Calculated properties

SrLaAgZn intermetallic (Pm) was studied in DFT-r2SCAN, where its volume equals 29.6 Å³ per atom.

Within MACE-MPA-0 (machine-learned potential), TiGa7 intermetallic (Fm-3m) (-0.5% (001) biaxial strain) is found to have a volume of 17.0 Å³ per atom.

Cu3AlTe4 (copper aluminum telluride) (I-42m) (uniaxial strain ∥ [001]: +2%) was studied in DFT-PBEsol, where its volume equals 25.6 Å³ per atom.

Within PET-OMat-S (machine-learned potential), Mg2MnAs2O8 (P-1) is found to have a volume of 13.0 Å³ per atom.